RPBE//r2SCAN+rVV10 gives the etch step (*O)3SiF + HF(g) + iPrOH(g) → (*O)2SiF2 + *OH + CH3(CH(CH3)(OH))(g) (HF breaking the Si-O back bond, with iPrOH as the proton's relay) on amorphous SiO₂ slab terminated with OH at an areal density of 4.1 nm⁻² (at the Si that starts bonded to F at 1.58, O at 1.60, O at 1.61 and O at 1.63 Å, whose 1.61 Å bond breaks, 1.45 nm² cell) (remark: not checked against measurements; one patch of a glass that a learned potential made; one site of one small amorphous model; the reference surface relaxed to a lower form; the surface is metastable, as it has a lower form) an energy change on co-adsorbing the two unreacted molecules (negative means bound) of -0.21 eV, a reaction energy from separated reactants to separated products of -1.32 eV, a reaction energy before product desorption (relative to isolated reactants) of -1.47 eV and an E_des of the gaseous product of 0.15 eV.